Computed values

## Si–O bond-breaking reaction of the SiO2 model cluster Si(OSiH3)3-OH with HO2⁻ (O–O bond retained) in water, 3 additional explicit water molecules, 1 M etchant, associative mechanism
ωB97M-V/SMD//B3LYP-D4 results
remark: this method missed its lab check
electronic energy of transition state 1 (silicon–oxygen bond formation) referenced to the infinitely separated reactants: -47.3 kJ mol⁻¹
electronic energy of the first intermediate (adduct) relative to the separated reactants: -78.9 kJ mol⁻¹
electronic energy of TS2 (H transfer) relative to the separated reactants: -16.3 kJ mol⁻¹
electronic energy ΔE of intermediate 2 (adduct) referenced to the free reactants: -17.2 kJ mol⁻¹
E_elec(TS3, Si–O cleavage) − ΣE_elec(isolated reactants): -11.1 kJ mol⁻¹